Calculated properties

Within DFT (r2SCAN), a Zn atom (bonded to 4 O; 3.93 Å from the defect) at interstitial H (charge +1; as a hydroxyl; nearest metals In at 2.5 Å, Zn at 2.7 Å, In at 2.8 Å, Ga at 2.9 Å and In at 3.1 Å) in amorphous In-Ga-Zn-O (In:Ga:Zn = 2:1:2) (remark: not checked against measurements; a learned potential made the glass; without the cell's charged background, about 0.2 eV higher per unit of positive charge; with the core hole its sign may differ) is found to have a Zn 1s binding energy shift in the initial-state approximation, relative to the Zn mean in the pristine film of -0.09 eV and a defect-induced initial-state shift in the Zn 1s binding energy of the same atom of 0.07 eV.
interstitial F at the coincidence interface of C54 TiSi2(001) with Ta-terminated WC-type TaN(0001) (one solute atom per 1.38 nm², matched at 7:19 surface cells, rotated by 4.2°, TaN strained by -1.2% and -1.8%, with a the shortest axis and c the longest) was studied in RPBE (remark: not checked against measurements; an idealized interface, with no sites tried inside the TaN), where its segregation energy for the energetically preferred site, interstitial solute in bulk TiSi<sub>2</sub> as reference (negative = stable segregation) equals -2.61 eV.
The reaction O-H* + Hf(MeCp)2Me2 → O-Hf(MeCp)Me2* + MeCpH (Hf(MeCp)2Me2 = dimethylbis(methylcyclopentadienyl)hafnium) at a full inhibitor layer of (dimethylamino)trimethylsilane (bound by SiMe3(NMe2) + H* → SiC3H9* + C2H7N; 2.5 per nm²), less one molecule per cell, on amorphous HfO<sub>2</sub> film surface with an areal OH density of 6.7/nm² (1.19 nm² cell, gas at 10 Pa) was studied in transition-state theory on ωB97M-V//r²SCAN+rVV10 (remark: not checked against measurements; one patch of a glass that a learned potential made; with estimated vibrations), where its log10[k(250 °C)/s⁻¹] for the adsorbed precursor state reacting equals -15.8.
An O atom (bonded to 1 In and 2 Ga at 1.79 to 2.30 Å) in amorphous In-Ga-Zn-O (In:Ga:Zn = 1:3:2) (defect-free, quenched sample 7) was studied in DFT (r2SCAN) (remark: such values missed their lab check; a learned potential made the glass), where its ¹⁷O quadrupolar coupling constant C_Q equals 5.77 MHz and its quadrupolar asymmetry parameter η<sub>Q</sub> equals 0.37.
Within B2GP-PLYP-D3(BJ)//ωB97X-D3(BJ), BI<sub>2</sub> → BI + I (gas phase) (remark: not checked against measurements) is found to have a bond strength (BDE, 0 K) of 2.25 eV.
The initial uptake of tetrakis(dimethylamido)hafnium after the inhibitor acetylacetone (enol) (100 Pa; a layer with a one-molecule gap in each cell wherever it stays) on TiSi<sub>2</sub>(001) (C54, bare) vs. HfO<sub>2</sub> (amorphous, 6.7 OH/nm²) (precursor at 10 Pa) was studied in transition-state theory on optB88-vdW//r²SCAN+rVV10 (no better than guessing on published processes) (remark: r2SCAN+rVV10 missed its lab check on sticking probabilities; first steps on ideal surfaces, not a film's selectivity; one patch of a glass that a learned potential made; the limits are for a further step that takes 1 s or no time; the slab has a lower form; this approach missed its lab check on selectivity; uptake on HfO2 is rough; uptake on TiSi2(001) may be too low), where its lower end of the estimated range of log10 of the TiSi<sub>2</sub>(001) versus HfO<sub>2</sub> uptake-rate ratio at 150 °C equals 4.8 and its log10(r_TiSi<sub>2</sub>(001)/r_HfO<sub>2</sub>) upper bound (150 °C) equals 15.5.
Zn<sub>i</sub> in diamond cubic Si (charge +1, spin 1/2, about Td symmetry, nucleus: Si with 4 Si at 2.35 to 2.36 Å, 4.72 Å from the atom with the most spin, mean of 4 alike) was studied in hybrid DFT (HSE06) (remark: probably depends on the cell's size), where its site spin magnetisation (Voronoi-cell integration) equals 0.002 electrons and its atomic s spin population ρ<sub>s</sub> (PAW sphere) equals 0.002 electrons.
Within DD-r²SCAN, the Cd<sub>Ga</sub>–Si<sub>Ga</sub> pair in wurtzite GaN (net spin 1 μB at charge +1 and 0 μB at charge 0) (remark: from an extrapolated curve; such barriers missed their lab check, and real ones can be far lower) is found to have a ΔE<sub>b</sub> for hole capture, q = 0 (classical, from potential energy curves along the configuration coordinate) of 0.00 eV and a Marcus hole-capture barrier, q = 0 of 0.01 eV.
Within DFT (r2SCAN), an O atom (bonded to 2 In and 2 Zn; 3.12 Å from the defect) at an O vacancy (charge 0; the missing O was bonded to 1 In and 2 Ga; nearest metals Ga at 1.6 Å, Ga at 1.8 Å, In at 2.3 Å, Zn at 2.9 Å and Zn at 3.0 Å) in InGaZnO<sub>4</sub> with an amorphous structure (remark: not checked against measurements; a learned potential made the glass; with the core hole its sign may differ) is found to have an O 1s binding energy shift in the initial-state approximation, relative to the O mean in the pristine film of -0.04 eV and a defect-induced initial-state shift in the O 1s binding energy of the same atom of -0.11 eV.
Within hybrid DFT (HSE06), As on Si's site next to Mg on Si's site in α-quartz SiO2 in P3221 (charge 0, spin 1/2, about C1 symmetry, nucleus: Si with 4 O at 1.61 to 1.63 Å, 3.77 Å from the atom with the most spin) (remark: HSE06, which gave the structure, may spread the hole too far) is found to have a site spin magnetisation (Voronoi-cell integration) of 0.001 electrons, an atomic s spin population ρ<sub>s</sub> (PAW sphere) of -0.002 electrons, a spin-up minus spin-down p occupation in the atom's PAW sphere of -0.002 electrons and an integrated d spin density inside the atomic PAW sphere of 0.003 electrons.
Within PBEsol ΔSCF on r²SCAN+rVV10 geometries, a C atom (bonded to H, 2 C and Te; one of 2 alike) of gaseous diisopropyltellurium (Te(iPr)2) (isolated molecule) (remark: its lab check passed, but lacked some of these elements) is found to have a C 1s binding energy (referenced to the vacuum level, calibrated to one measured line) of 290.59 eV and a C 1s chemical shift referenced to the carbon atom bonded to 4 H in the free CH<sub>4</sub> molecule of -0.25 eV.
aqueous Si–O hydrolysis (cluster: Si(OH)<sub>2</sub>F-OSi(OH)<sub>3</sub>, model for: SiO<sub>2</sub>, reagent: H2O, assisting species: HF) (3 further explicit waters, etchant at 1 mol/L, associative path) was studied in r²SCAN-D4/SMD//B3LYP-D4 (remark: this method missed its lab check), where its Gibbs free energy of activation ΔG‡ at 25 °C for the greatest climb from the reactants or any previously reached minimum equals 65.9 kJ mol⁻¹ and its log₁₀(k<sub>TST</sub>/s⁻¹) per bond (25 °C, [etchant] = 1 M) equals 1.2.
Within r²SCAN+rVV10 on rev-vdW-DF2 geometries, an ordered monolayer of the carboxylic acid C3H6O2 (R-COOH → RCOO* + ½ H2, R = ethyl) on bare W(110) substrate (4.72 molecules per nm², 1 per cell) (remark: this kind of calculation missed its lab check; such changes were mostly too negative) is found to have a work function shift relative to the uncoated surface of -2.30 eV.
TaClBr<sub>2</sub> → TaBr<sub>2</sub> + Cl (gas phase) was studied in B2GP-PLYP-D3(BJ)//ωB97X-D3(BJ) (remark: not checked against measurements; a ground state's spin is unsure), where its bond strength (BDE, 0 K) equals 4.77 eV.
the reaction MoOCl4(g) + 2 CH3CH2OH(g) → Mo(s) + 2 CH3CHO(g) + 1/2 O2(g) + 4 HCl(g) was studied in optB88-vdW//rev-vdW-DF2 (remark: this method missed its lab check, putting depositions too far uphill), where its reaction energy (electronic) equals 5.22 eV, its reaction free energy at 200 °C with each gas at 1 bar equals 2.32 eV, its reaction free energy at 300 °C with each gas at 1 bar equals 1.83 eV and its reaction free energy at 400 °C with each gas at 1 bar equals 1.33 eV.
Within RPBE//rev-vdW-DF2, the loss of SiH<sub>3</sub> from adsorbed cyclo[CH(SiH<sub>3</sub>)CHCHCHCH] to give Cp(ads) and SiH<sub>3</sub>(ads) on C49-TiSi<sub>2</sub>(021) terminated by silicon (cell setting a < c < b) (remark: not checked against measurements) is found to have a surface reaction energy ΔE, each adsorbate in its own cell of -0.21 eV.